Simulation summary

* 4H-carborundum, O_i-Ga_Si pair, ground-state structure at each charge state q: DD-r²SCAN (remark: not checked against measurements) lowest principal value of the elastic dipole (positive if it expands the crystal) (charge 0) 14.0 eV, middle principal value of the elastic dipole (positive if it expands the crystal) (charge 0) 15.6 eV, highest principal value of the elastic dipole (positive if it expands the crystal) (charge 0) 33.4 eV